Computed values

| formula | functional | work of separation [J/m²] | shortest distance across [Å] | contact potential [eV] |
|---|---|---|---|---|
| tetragonal Nb21S8(110)/cubic TiN(100) interface | r2SCAN+rVV10 | 2.53 | 2.06 | 0.690 |